First-principles data

HSE12 gives a monoclinic Tl₂ZrBr₆(110) slab (space group C2/m) (thickness t = 11.9 Å) (remark: doubtful: the cells may differ in a second way, such as a distortion that only some of them made, so their differences needn't come from the stated change) a VBM depth below vacuum of 7.69 eV.

HISS gives an orthorhombic BaPdCl₄(010) slab (space group Pbcn) (thickness t = 6.2 Å) a VBM depth below vacuum of 7.66 eV.

DFT (LDA) predicts that a rhombohedral YScCSe(112̄0) slab (space group R3m) (thickness t = 5.4 Å) has a VBM depth below vacuum of 3.65 eV.

DFT (r2SCAN) predicts that an orthorhombic ordered Si₀.₅Ge₀.₅(100) slab (space group Pnnm) (d_slab = 11.1 Å, hydrogen termination) has a VBM depth below vacuum of 4.96 eV.

r2SCAN+rVV10 predicts that a two-dimensional structure of monoclinic Sn₂PtS₆ (space group C2/m) (2 monolayers) has a VBM depth below vacuum of 6.61 eV.

DFT-PBEsol gives a film, in (001) orientation, of LiCaAs (roughly 8 Å in thickness, outermost Ca sites occupied by Cd) a VBM depth below vacuum of 3.99 eV.

DFT (r2SCAN) gives the (001) surface of Ba2In2O5 (space group C2/m) (17.8 Å film) a VBM depth below vacuum of 4.93 eV.

SG4 predicts that a film, in (101̄0) orientation, of Cs₂LaAgI₆ (ca. 7 Å thick) has a VBM depth below vacuum of 4.92 eV.